Simulation summary

Calculations on Pb replacing Rh in CuRhSiS4 in #74 (site fraction 1/4) with HSE06 yield a calculated widest gap near the Fermi level of 0.639 eV and a calculated gap between filled and empty levels of 0.000 eV. With rVV10, we obtain for Zr3S4Se2 in P-3m1 a calculated widest gap near the Fermi level of 0.535 eV and a calculated gap between filled and empty levels of 0.535 eV. Calculations on Ba3UAgS6 in R-3c with HLE16 (remark: doubtful) yield a calculated widest gap near the Fermi level of 0.728 eV. Calculations on Ga substituting for In (site 1 of 3) in In2S3 in I41/amd (1 in 16) with HSE06 yield a calculated widest gap near the Fermi level of 1.864 eV and a calculated gap between filled and empty levels of 1.864 eV. In experiments on undoped In2S3 (β, I41/amd), the band gap is 2.0 eV (direct). With HSE06, we obtain for a neutral Y-on-In antisite (site 1 of 3) in Y3In3Ga2N8 in Pm (32-atom cell) a calculated widest gap near the Fermi level of 1.966 eV and a calculated gap between filled and empty levels of 1.966 eV. Calculations on Cd substituting for Cu in CsK4CuO2Se in P4/mmm (1 in 4) with DD-r2SCANH yield a calculated widest gap near the Fermi level of 2.067 eV, a net spin moment of the cell of 1 μB and a largest spin moment on one atom of 0.115 μB. With HSE06, we obtain for neutral Te on the Pb site in Pb2CdSe2Te in #164 (24-atom simulation cell) a calculated widest gap near the Fermi level of 0.865 eV and a calculated gap between filled and empty levels of 0.865 eV. With HSE06, we obtain for a neutral vacancy on the Rb sublattice (site 2 of 3) in Rb3BiF6 in #146 (30-atom simulation cell) a calculated widest gap near the Fermi level of 4.781 eV, a calculated gap between filled and empty levels of 1.359 eV, a net spin moment of the cell of 1 μB and a largest spin moment on one atom of 0.192 μB. With HSE06, we obtain for Ag2ZnSnS3Te in #1 a calculated widest gap near the Fermi level of 0.891 eV and a calculated gap between filled and empty levels of 0.891 eV. With LAK, we obtain for W replacing Ta (site 2 of 2) in LaLuTa2O8 in #3 (site fraction 1/4) a calculated widest gap near the Fermi level of 2.767 eV and a calculated gap between filled and empty levels of 1.022 eV. With DSH, we obtain for ordered In0.75Al0.25N in #6 a calculated widest gap near the Fermi level of 1.526 eV and a calculated gap between filled and empty levels of 1.526 eV. With r2SCAN+D3(BJ)-ATM, we obtain for S replacing O (site 4 of 5) in potassium triniobate (KNb3O8) in #63 (dopant: S, 3.12%) (remark: doubtful: the cell isn't fully relaxed) a calculated widest gap near the Fermi level of 2.208 eV and a calculated gap between filled and empty levels of 2.208 eV. Experiment gives undoped KNb3O8 (Cmcm) an optical gap of 3.06 eV (solid-state synthesis, photocatalyst powder).